Simulation summary

Q: What does rev-vdW-DF2 give for a substitutional Sc atom (11-fold site) in omega-Ti (5.56% Sc substitution)?
A: The DOS within ~0.4 eV of EF is 1.189 states/eV per atom.

Task: estimate the rSCAN result for Ta (Im-3m).
Answer: DOS within ~0.4 eV of EF 1.246 states/eV per atom

Task: estimate the rev-vdW-DF2 result for 1T-TiSe2.
Answer: DOS within ~0.4 eV of EF 0.372 states/eV per atom

Q: What does r²SCAN give for a Nb-on-Hf substitution in Ti2HfCN2 (P3m1) (substitution level 1/4)?
A: The DOS within ~0.4 eV of EF is 0.364 states/eV per atom.